Formula  Symmetry  Functional  Result
Mn3S2Se2  P-1, no. 2  DFT-r2SCAN  resistivity times mean free path along worst axis 201 ×10⁻¹⁶ Ω m²
AsRh6Zn5  Immm, no. 71  DFT-r2SCAN  states at the Fermi level 0.29 per eV per atom
K3O8SnTl3  R-3m, no. 166  r2SCAN shifted to the HSE06 gap  refractive index at 589 nm (across c) 2.13; refractive index at 589 nm (along c) 1.96
Ba2NpS6Tl3  C2/m, no. 12  r2SCAN+rVV10  electron mass (normal to the ab plane) 4.1 m_e; electron mass (along b) 4.2 m_e; electron mass (along a) 18 m_e